crystal	space group	method	remark	result
BiScO₄	Cmmm	HSE06 hybrid DFT	-	calculated lowest direct bandgap 1.75 eV; calculated electronic band gap Eg with SOC included 1.80 eV; calculated min. direct gap (incl. SOC) 1.80 eV
NaHoCdCl6	P-31c	HSE06 hybrid DFT	4f levels left out	calculated lowest direct bandgap 5.76 eV
Li7NpS6	R3	HSE06 hybrid DFT	-	calculated lowest direct bandgap 2.02 eV
FrTcO₄	I4₁/amd	HSE06 hybrid DFT	-	calculated lowest direct bandgap 5.02 eV; calculated electronic band gap Eg with SOC included 5.02 eV; calculated min. direct gap (incl. SOC) 5.02 eV
RbLaPo₂	R-3m	HSE06 hybrid DFT	-	calculated lowest direct bandgap 2.56 eV; calculated electronic band gap Eg with SOC included 1.14 eV; calculated min. direct gap (incl. SOC) 1.91 eV
BaHgMnBr₄	P2₁/m	HSE06 hybrid DFT	-	calculated lowest direct bandgap 3.88 eV; calculated electronic band gap Eg with SOC included 3.75 eV
Ce₂Pa₂O₇	Fd-3m	HSE06 hybrid DFT	-	calculated lowest direct bandgap 0.91 eV
C₈H₂₀Cl₃NPd	Immm	HSE06 hybrid DFT	-	calculated lowest direct bandgap 3.39 eV; calculated electronic band gap Eg with SOC included 3.32 eV
LaCdAsO	P4/nmm	r2SCAN meta-GGA	-	calculated lowest direct bandgap 1.59 eV
Tl₃Sc₂VSe₆	C2/m	HSE06 hybrid DFT	-	calculated lowest direct bandgap 0.53 eV
C₁₈H₃₄N₄O₆	P-1	HSE06 hybrid DFT	-	calculated lowest direct bandgap 4.93 eV; calculated electronic band gap Eg with SOC included 4.93 eV
Ca6Te5	C2/m	HSE06 hybrid DFT	-	calculated lowest direct bandgap 0.89 eV; calculated electronic band gap Eg with SOC included 0.75 eV; calculated min. direct gap (incl. SOC) 0.88 eV